Calculated properties

## (111)-oriented Cu2HgGeTe2Se2 surface [C2]
r2SCAN+rVV10 results
surface formation energy: 0.5 J m⁻²

## beta-AgVO3 [Cm], (100) surface
DFT (r2SCAN) results
surface formation energy: 0.4 J m⁻²

## (111)-oriented NbRhSi surface [Pnma]
DFT (r2SCAN) results
surface formation energy: 2.7 J m⁻²

## (20-1)-oriented Ca8Ta11SbO38 surface [P2]
DFT (r2SCAN) results
remark: perhaps lowered by a distortion
surface formation energy: 1.1 J m⁻²

## (101)-oriented Sr2ZnMoO6 surface [I4/m]
r2SCAN+rVV10 results
surface formation energy: 1.2 J m⁻²

## (411)-oriented Fe7Os surface [Im-3m]
DFT (r2SCAN) results
surface formation energy: 2.7 J m⁻²

## CeCo2GeC [Cmcm], (111) surface
DFT (r2SCAN) results
surface formation energy: 1.7 J m⁻²

## W13Mo3 [Amm2], (111) surface
DFT (r2SCAN) results
surface formation energy: 3.4 J m⁻²

## (111)-oriented Ba2Ti3O8 surface [C2/m]
DFT (r2SCAN) results
surface formation energy: 0.6 J m⁻²

## (20-21)-oriented Mn2Al5 surface [P63/mmc]
DFT (r2SCAN) results
surface formation energy: 1.6 J m⁻²

## (210)-oriented NdMg12 surface [I4/mmm]
DFT (r2SCAN) results
surface formation energy: 0.9 J m⁻²

## Mg2Ni3Si [R-3m], (10-11) surface, no spin
DFT (r2SCAN) results
surface formation energy: 1.9 J m⁻²

## (211)-oriented orthorhombic Ba2In2O5 surface
DFT (r2SCAN) results
surface formation energy: 1.0 J m⁻²

## (211)-oriented ThCu4Zn2 surface [I4/mmm]
DFT (r2SCAN) results
surface formation energy: 1.5 J m⁻²

## MoBe12 [I4/mmm], (110) surface
DFT (r2SCAN) results
surface formation energy: 2.5 J m⁻²

## Hg7PtIn32Se24 [P1], (10-1) surface
r2SCAN+rVV10 results
surface formation energy: 0.5 J m⁻²

## (01-12)-oriented LaFe(BO3)2 surface [R-3]
r2SCAN+U results
surface formation energy: 0.9 J m⁻²

## (31-1)-oriented Be2Ge2As3P surface [C2]
DFT (r2SCAN) results
remark: may be polar
surface formation energy: 1.1 J m⁻²

## Hg2InBr [Cmcm], (041) surface
r2SCAN+rVV10 results
surface formation energy: 0.3 J m⁻²

## (0001)-oriented Sr2Bi2S5 surface [P-3m1]
r2SCAN+rVV10 results
surface formation energy: 0.1 J m⁻²

## (110)-oriented Ag2SiTe2Se surface [Cmc21]
r2SCAN+rVV10 results
surface formation energy: 0.3 J m⁻²

## (101)-oriented Ni5Pd2 surface [Ibam]
DFT (r2SCAN) results
surface formation energy: 1.8 J m⁻²

## (102)-oriented La2Pt3Si surface [Pmm2]
DFT (r2SCAN) results
surface formation energy: 1.0 J m⁻²

## (01-12)-oriented Ra5Nb4O15 surface [P-3m1]
DFT (r2SCAN) results
surface formation energy: 0.8 J m⁻²

## (11-26)-oriented Ga2Se3 surface [R-3m]
r2SCAN+rVV10 results
remark: perhaps lowered by a distortion
surface formation energy: 0.2 J m⁻²

## (010)-oriented BaGa2GeS6 surface [P1]
DFT (r2SCAN) results
surface formation energy: 0.5 J m⁻²

## (10-10)-oriented CdAl5 surface [P6/mmm]
r2SCAN+rVV10 results
surface formation energy: 0.8 J m⁻²

## (105)-oriented Re2Al surface [I4/mmm]
RPBE results
surface formation energy: 2.7 J m⁻²

## (001)-oriented Nb7RhGa24 surface [P4/mmm]
DFT (r2SCAN) results
surface formation energy: 1.3 J m⁻²

## (102)-oriented monoclinic AgSbS2 surface [C2/c]
DFT (r2SCAN) results
surface formation energy: 0.3 J m⁻²

## (101)-oriented Ag16Mg8Ge7SiO32 surface [I-4]
DFT (r2SCAN) results
remark: may be polar
surface formation energy: 1.0 J m⁻²

## (10-2)-oriented Gd3BiO3 surface [C2/m]
DFT (r2SCAN) results
surface formation energy: 0.8 J m⁻²